SiO2 (I41/amd) | HSE06@PBE | calculated E_gap 8.18 eV; vs experiment: SiO2 (phase not stated): band gap = 9.0 eV (indirect)
NaCd3 (Pm-3m) | PET-MAD-S 1.6 (machine-learned potential) | lowest ω_opt(Γ) (< 0 if imaginary) 66.89 cm-1
tetragonal LiBSiO₄ (I4̄, no. 82), at the lattice parameters of LiBGeO₄ | DFT-PBE | average distance from each atom to its closest neighbor 1.606 Å | average Si-site bond length (4 nearest neighbors) 1.655 Å
monoclinic KYAu₂Al₂ (Cm, no. 8) | PET-OMat-S (machine-learned potential) | lowest ω_opt(Γ) (< 0 if imaginary) 66.33 cm-1
orthorhombic TlGaTi₂S₆ (Pmm2, no. 25) | DFT-PBEsol | volume 24.1 Å3/atom
TiVO₄, isolated sheet | DFT-PBE (remark: doubtful: it includes the strain energy of another functional's geometry) | ΔEf -2.54 eV atom⁻¹
orthorhombic PtNiGeSi (Pmn2₁, no. 31), biaxially strained by +1.6% in the (100) plane | DFT (LDA) | volume 14.0 Å3/atom
HfSSe (P3m1), P3m1 order with 25% unlike pairs | PBE+D3(BJ) | ΔEf -1.51 eV atom⁻¹
HfTiZr2O8 (I-42m), +0.75% biaxial strain in the (001) plane | DFT-r2SCAN | lowest ω_opt(Γ) (< 0 if imaginary) 100.8 cm-1 | ε∞ (isotropic average) 5.169 | mean long-wavelength refractive index 2.273 | double refraction (ne − no) -0.154
Sr4Bi2PN (Amm2) | DFT (LDA) | calculated E_gap 0.00 eV
orthorhombic Bi₂PbSnO₆ (Pmm2, no. 25) | SevenNet-l3i5 (machine-learned potential) | lowest ω_opt(Γ) (< 0 if imaginary) -160.2 cm-1
tetragonal Cd₂InSbO₂ (I4/mmm, no. 139) | MACE-MPA-0 (machine-learned potential) (remark: without LO-TO splitting) | top zone-centre optical mode 370 cm-1